First-principles data

W4CoNiB4 (space group Pmmm, orthorhombic), (100)-oriented surface, NM calculation | DFT (r2SCAN) | surface energy per unit area 3.74 J m⁻²
Ba2Zr2SeS5 (space group Pmc21, orthorhombic) | r2SCAN+rVV10 | mean atomic volume 25.4 Å^3/atom
GdI3 (space group R-3) | hybrid DFT (HSE06) | theoretical minimum direct energy gap 3.92 eV | theoretical fundamental gap including spin–orbit effects 3.17 eV
CaBi2O6 (space group P-31m, trigonal), (0001)-oriented surface | r2SCAN+rVV10 | depth of the valence band maximum below the vacuum level in semilocal DFT 6.40 eV | electron affinity at the semilocal level 4.80 eV
CdBeSe2 (space group I-42d, tetragonal) | r2SCAN+rVV10 | calculated density 5.30 g/cc | formation energy with respect to competing phases 23 meV per atom | cohesive energy Ec 3.47 eV per atom
MgZn4Se5 (space group Imm2, orthorhombic) | DFT (r2SCAN) | total magnetic moment per atom 0.00 μB per atom
CaLaAl3O7 (space group P21, monoclinic) | hybrid DFT (HSE06) | formation energy -3.28 eV per atom
KAg23Ni7AuF48 (space group P-1, triclinic) | r2SCAN+U | formation energy -1.55 eV per atom
Li11CuMo6O24 (space group P1), carriers: holes | HSE06 with spin-orbit coupling where it matters, averaged at 300 K, over all directions (remark: or more) | average hole effective mass (HSE06) 50.00 m_0
Hf27Os26Cu (space group Pm-3m, cubic), NM calculation | DFT (r2SCAN) | mean atomic volume 17.1 Å^3/atom
CoSi2 (cobalt disilicide) (space group P4/mmm, tetragonal) | DFT (r2SCAN) | formation energy -0.24 eV per atom [experiment: CoSi2 (Fm-3m): formation enthalpy = -24.6 kcal/mol (298 K)]
Sc3RhS6 (space group Fdd2, orthorhombic) | r2SCAN+rVV10 | bulk elastic modulus 66 GPa
Sc5MgCu4 (space group P4/m) | DFT (r2SCAN) | calculated density 4.51 g/cc | formation energy with respect to competing phases 18 meV per atom | cohesive energy Ec 3.95 eV per atom | total DOS at the Fermi energy 0.77 per eV per atom
Re4MnIr5 (space group Pmma, orthorhombic) | DFT (r2SCAN) | root mean square Fermi velocity 4.32 10⁵ m/s | a-axis plasma frequency 3.87 eV | plasma energy along the b direction 5.24 eV | ħω_p,c 1.68 eV
Re2MnB6 (space group Cmcm, orthorhombic), dilute limit of Cu doping | DFT (r2SCAN) | E_sol(Cu) 1.86 eV | E_sol(Cu) at the solubility limit 1.86 eV | Cu-induced volume change per dopant atom 2.7 Å³ | change in heat of solution ΔH_sol on going from the elemental reference to saturation 0.00 eV
Ba3CrO5 (space group P4/mmm, tetragonal) | DFT (PBEsol) | bulk elastic modulus 107 GPa